SiO adsorbed on Rh(211) by rev-vdW-DF2 → shortest O–Rh bond length between adsorbate and surface 2.15 Å, shortest Si–Rh bond length between adsorbate and surface 2.42 Å, O-Si bond length of the adsorbed species 1.62 Å